Formula; Space group; System; Method; Remark; Result
(100) tetragonal NaRbO surface; P4/nmm, No. 129; 10.1-Å-thick slab; HSE06; -; calculated minimum vertical band gap 1.951 eV
orthorhombic In4AgCuAu2Te8; Amm2, No. 38; -; MS-PBEl; -; mixing energy relative to AuCuIn2Te4 and AuAgIn2Te4 in the I-42m structure 2.576 meV/atom
trigonal CuNi3Co2; P-3m1, No. 164; neutral Ni vacancy (V_Ni), 36-atom supercell; r²SCAN; -; "density of states within about 0.4 eV of the Fermi energy 0.961 states/eV per atom; spin polarization near the Fermi level -70.54 %; total magnetization of the cell 33.38 μ_B; maximum spin magnetic moment on a single atom 2.021 μ_B"
monoclinic InRbSe2; C2/m, No. 12; -; HSE06; -; conduction-band effective mass 0.16 m_e
orthorhombic MnFr3O4; Imm2, No. 44; substitutional Cl on the O site (Cl_O) (6-fold site), substituted fraction x = 1/16; r²SCAN; -; "total magnetization of the cell 9 μ_B; maximum spin magnetic moment on a single atom 2.316 μ_B"
monoclinic AgYS2; P2/m, No. 10; -; N12; -; conduction-band effective mass 0.38 m_e
tetragonal Ag6Ba2As5; I4/mmm, No. 139; -; r²SCAN; -; density of states within about 0.4 eV of the Fermi energy 0.214 states/eV per atom
orthorhombic Zn3MgCsAs3; Pmm2, No. 25; -; LDA; -; orientationally averaged effective hole mass (harmonic average) 0.243 m_e
Ru2Al3; I4/mmm; Pt substituting for Al (next to 6 Al and 8 Ru), 16.7% Pt; optB88-vdW; -; density of states within about 0.4 eV of the Fermi energy 0.432 states/eV per atom
rhombohedral HoLiSe2; R-3m, No. 166; -; HSE06; -; maximum spin magnetic moment on a single atom 3.958 μ_B
(100) orthorhombic BaH2TeO2F4 surface; Pmn21, No. 31; 12.3-Å-thick slab; rMS-RPBEl; -; electron affinity (EA) 1.58 eV
Mn6BSiGe; P-6; -; MACE-MPA-0 (machine-learned potential); -; "shear sound speed (polycrystalline) 3.479 km/s; Debye temperature from elastic wave velocities 511.6 K"
(100) tetragonal AlZn2Mg2 surface; P4/mbm, No. 127; 6.6-Å-thick slab; HSE06; doubtful: it includes the strain energy of another functional's geometry; surface energy σ 0.96 J/m2
CrSbSe3; Pnma; Zn substituting for Cr, 1 in 8; MACE-MPA-0 (machine-learned potential); -; substitution energy E_sub 0.36 eV
Ca3LaZn8; P3; neutral Zn vacancy (site 1 of 4), 36-atom cell, from the pure elements; HSE06; doubtful: it includes the strain energy of another functional's geometry; ΔE_f 1.53 eV
(100) orthorhombic Ni2LaSbN surface; Cmcm, No. 63; 7.5-Å-thick slab; MGGAC; -; workfunction 4.06 eV